Hf0.5Zr0.5O2:Be (Pca2₁, 3.12% cation-site substitution, 1.56% of O sites vacant for charge balance), (001) film at +2% biaxial strain, one quasi-random Zr16Hf15BeO63 cell, lowest unconstrained path found for polarization reversal in 32 formula units
functional: r2SCAN+rVV10
volume per cation site (at the transition state): 34.65 Å³
calculated band gap (at the transition state): 4.32 eV

Y/V co-doped orthorhombic Pbcn HfO2 with 3.12% Y and 3.12% V on the cation sites, stress-free, one quasi-random Hf30YVO64 cell
functional: HSE06 on r2SCAN+rVV10 geometries
remark: not checked against measurements
highest filled level relative to the polar Pca21 phase's (aligned at the anions): -0.39 eV
lowest empty level relative to the polar Pca21 phase's (aligned at the anions): 0.23 eV

Ge(001)-(2×1)-H surface with the in-plane lattice strained −1.5% from its unstrained value, reaction H* + H* → H2(g) (recombinative desorption) at neighbouring atoms of two dimers in one row (Ge-H and Ge-H), 2.48 nm² cell
functional: RPBE//r2SCAN+rVV10
remark: r2SCAN+rVV10 missed its lab check on barriers
activation barrier: 1.32 eV
reverse barrier (from the adsorbed products): 0.01 eV
overall barrier (largest rise from any state to a later one, desorption included): 1.32 eV

cubic diamond (C), substitutional Mn dopant, net spin 1 μB at charge 0 and 0 μB at charge -1
functional: HISS
mass-weighted displacement ΔQ between the charge states (0/-1): 0.16 amu^½ Å
largest displacement of an atom between the charge states (0/-1): 0.01 Å

As diffusion within the Σ5 symmetric tilt grain boundary with (210) boundary plane and [001] tilt axis in fcc Rh
functional: DFT (r2SCAN)
remark: this method missed its lab check
migration barrier of the pair of substitutional As and a vacancy on Rh sites (along [001]): 0.88 eV
migration barrier of the pair of substitutional As and a vacancy on Rh sites (along [1-20]): 1.65 eV
migration barrier of the As interstitial or interstitialcy (along [001]): 0.99 eV
migration barrier of the As interstitial or interstitialcy (along [1-20]): 1.61 eV

(001)-oriented anatase TiO2 after surface hydroxylation (4.7 × 10¹⁴ terminal OH groups/cm²), surface O atom (bonded to Ti; accepting an H bond from N, accepting an H bond from O; 0.3 Å below the adsorbate-free surface's top heavy atom) beside reacted Zr(NMe2)4 (turned into C8H26N4Zr (with H2 from the slab, on O)), coverage 0.78 per nm²
functional: PBEsol ΔSCF on r2SCAN+rVV10 geometries
remark: its lab check passed, but had no case like this; the real surface's full reconstruction is left out; other products may be lower
core-level O 1s binding energy (from the vacuum level of the adsorbate-free surface, calibrated to one measured line): 535.14 eV
core-level O 1s binding-energy shift (relative to the substrate's own line): -0.55 eV

ScF3(100) at its fivefold site, ligand transfer F* + AlCl(CH3)2 → Cl* + AlF(CH3)2, which hands Cl to a top Sc atom (originally bonded to 5 F; already with 1 Cl in place of as many F), 1.62 nm² cell
functional: RPBE//r2SCAN+rVV10
remark: not checked against measurements; other bonds change too
reaction energy (from the most strongly bound state found to the separated products): 1.52 eV

silicon-rich hydrogenated amorphous silicon nitride (SiN:H) with 13% H (modelled as Si52N56H16), reaction Si-N + HCl → Si-Cl + H-N of one molecule with one Si-N bond, at one 1.78 Å bond picked for a low transition state, with the attacked Si bonded to 3 N and 1 Si, and the leaving N to 3 Si at angles of 103° and 113° to the bond, in the product
functional: r2SCAN+rVV10
remark: the glass is a bond-switching model; the attacked bond doesn't fully break
Bader charge of the attacked Si: 2.64 e
Bader charge of the leaving N: -2.02 e
Bader charge of the molecule's Cl: -0.76 e
Bader charge of the transferred H: 0.46 e